Calculated properties

CuCsS (space group Cmcm, no. 63), neutral missing Cs atom, supercell size: 36 atoms, reference: pure elements; r²SCAN; formation energy E_f: 2.79 eV
Ca2BiSbO6 (space group R3), Pb substituting for Bi, 1 in 4; r²SCAN+rVV10 (remark: doubtful: it includes the strain energy of another functional's geometry); substitutional energy: 0.87 eV
Cr3Ni5 (space group Cmmm), neutral Cr vacancy (next to 2 Cr and 10 Ni), 32-atom cell, Ni-rich; PET-OMat-S (machine-learned potential); formation energy E_f: 1.47 eV
(11-20) GaZnBa surface (space group P6_3/mmc, no. 194), 10.9 Å thick; HSE; calculated band gap: 0.00 eV
GdPtSi (space group I41md), (110) surface, 7.2 Å film; HSE; magnetization M: 2.44 μ_B/atom
(10-10) In3PdRh2Y3 surface (space group P-62m, no. 189), 12.9 Å thick; SCAN+rVV10 (remark: doubtful: it includes the strain energy of another functional's geometry); surface energy per unit area: 1.55 J/m²
indium antimonide, substitutional Sr impurity at the In site, substituted fraction x = 1/16; r²SCAN; calculated energy gap between occupied and unoccupied states: 0.000 eV
CdZn7SeTe7 (space group P1), Bi substituting for Te (site 2 of 7), 1 in 14; HSE; calculated maximum gap around the Fermi energy: 1.233 eV; calculated energy gap between occupied and unoccupied states: 0.000 eV
(11-20) MoMnP2 surface (space group P6_3/mmc, no. 194), 8.0 Å thick; GGA-PBEsol (remark: doubtful); mean nearest-neighbour distance: 2.235 Å; separation of the film's two opposite outermost atomic planes: 6.683 Å; closest atom–atom distance: 2.110 Å
SrBaSiO4 (space group P2_1/m, no. 11); HSE; calculated maximum gap around the Fermi energy: 6.209 eV; calculated energy gap between occupied and unoccupied states: 6.209 eV
Sc4BiSbS2 (space group C2/c); vdW-DF3-opt2; ΔHf: -1.41 eV/atom
SnZnAgNaS4 (space group I-4, no. 82); GGA-PBEsol; cell volume per atom: 23.2 Å3/atom